DFT results

r2SCAN on HSE06 geometries gives a Pt_Si-In_Si pair in Si (charge 0, spin 1/2, about Cs symmetry, nucleus: Si with 1 Pt at 2.34 Å and 3 Si at 2.34 to 2.35 Å, with the most spin) (remark: the isotropic part lacks core polarization) a ²⁹Si isotropic hyperfine coupling constant of -68.9 MHz and a ²⁹Si dipolar hyperfine coupling T (A∥ = a_iso + 2T) of -24.3 MHz. HSE06 predicts that vanadium (V, which isn't a vacancy) on Si's site next to interstitial H in 4H-SiC [P63mc] (4H polytype, charge +1, spin 1/2, on the quasi-cubic site of Si, about C1 symmetry, nucleus: Si with 4 C at 1.85 to 1.95 Å and 1 V at 2.62 Å, 2.62 Å from the atom with the most spin) (remark: the isotropic part lacks core polarization) has a ²⁹Si isotropic hyperfine coupling constant of -33.0 MHz and a ²⁹Si dipolar hyperfine coupling T (A∥ = a_iso + 2T) of -1.12 MHz.